formula; space group; theory; elastic stiffness constant C13 [GPa]; elastic stiffness constant C33 [GPa]; elastic stiffness constant C44 [GPa]; VRH Poisson's ratio; longitudinal wave velocity of the polycrystalline aggregate [km/s]; aggregate shear-wave velocity V_S [km/s]
Cs2MgBr4; I4/mmm; LDA; 12.87; 44.42; 3.38; 0.337; 2.789; 1.382